compound, space group, system, method, average DOS within approximately ±0.2 eV of the Fermi level [states/eV per atom]
Al5Ni4Ru, "C2/m, monoclinic", "(110) facet, film thickness 7.7 Å", DFT-HSE06, 0.338